First-principles data

ZnPt7Ca2P3 (I-4m2), neutral platinum monovacancy (VPt) (site 1 of 4), 26-atom cell, μi = μi(pure element) by MS0 (remark: doubtful: it includes the strain energy of another functional's geometry) -> ΔEf 1.6 eV